First-principles data

Formula	Functional	Remark	Result
platinum (111) face carrying 25% of a monolayer of O	r2SCAN+rVV10	the program warned about an electronic state; the added element's arrangement is assumed	d-band center of surface-layer Pt relative to the Fermi level -2.73 eV
Pt-alloyed W(110), with a top-layer Pt fraction of 0.25	r2SCAN+rVV10	the added element's arrangement is assumed	d-band center of surface-layer Pt relative to the Fermi level -3.14 eV; d-band center of surface-layer W relative to the Fermi level -0.11 eV